First-principles data

Formula; Symmetry; System; Functional; Mean isomer shift against CaSnO3 or SnO2 [mm/s]
LiDySn; P63mc; 119Sn Mössbauer spectrum; r2SCAN; 1.74
rhombohedral Rh3Sn2Ti2; R3m; 119Sn Mössbauer parameters; r2SCAN; 1.41